Computed values

formula  space group  method  electron effective mass [m_e]
PbZrBaO5  C2/c  HLE17  0.49